According to AM05, Zr2RuIn (No. 123) has a density of states N(E) averaged over approximately EF ± 0.2 eV of 0.799 states/eV per atom.
At the SevenNet-0 (machine-learned potential) level, Lu6Al2O (No. 225) shows a longitudinal wave velocity of the polycrystalline aggregate of 2.812 km s⁻¹, a shear sound speed (polycrystalline) of 1.166 km s⁻¹ and a Debye temperature (elastic) of 138.3 K.
At the SevenNet-0 (machine-learned potential) level, CsKH2O2 (No. 1) shows an average volume per atom of 17 A^3/atom.
At the SevenNet-0 (machine-learned potential) level, HfRu2Si2 (No. 139) shows a modulus of rigidity (Hill average) of 14.85 GPa, a VRH-averaged elastic modulus E of 43.27 GPa, an elastic modulus C11 of 206.2 GPa, an elastic modulus C12 of 125.0 GPa, an elastic modulus C13 of 141.8 GPa and an elastic modulus C33 of 294.4 GPa.